First-principles data

the reaction Ru(PhEt)(chd)* → Ru(cyclo[CH2CHCHCHCHCH])(PhEt)* + H* on Ru(0001) precovered with 3.8 NH per nm², 1.59 nm² cell, PhEt: ethylbenzene, chd: 1,3-cyclohexadiene
functional: optB88-vdW//rev-vdW-DF2
remark: the same calculation in rev-vdW-DF2 missed its lab check on clean surfaces' barriers; any barrier to entering the layer is left out
transition-state energy relative to the gas-phase reactant: -0.30 eV

reaction Rh(acac)3* → Rh(CH3C(O)CHC(CH2)O)(acac)2* + H* on Rh(111) precovered with 10.2 Si per nm², 1.57 nm² cell, acac: acetylacetonate
functional: RPBE//rev-vdW-DF2
remark: the barrier may be too high, as the path starts above the reactants' lowest state; the surface itself rearranges
transition-state energy relative to the gas-phase reactant: 2.23 eV
ΔΔE_TS (covered − clean, each vs. gas phase): 0.18 eV

reaction MoH2Cp2* → MoHCp2* + H* on Mo(110) precovered with 1.1 (Cp) per nm², 1.75 nm² cell
functional: optB88-vdW//rev-vdW-DF2
remark: the same calculation in rev-vdW-DF2 missed its lab check on clean surfaces' barriers; the barrier may be far too high, as the path may not begin at the reactant's lowest pose; only an estimate, as no saddle converged
transition-state energy relative to the gas-phase reactant: -3.79 eV